DFT results

* BaCuAgSb2 [P4/nmm, No. 129]: r2SCAN+rVV10 mean Bader basin volume (Ba) 26.3 Å³, mean Bader basin volume (Cu) 16.5 Å³, mean Bader basin volume (Ag) 21.8 Å³, mean Bader basin volume (Sb) 29.7 Å³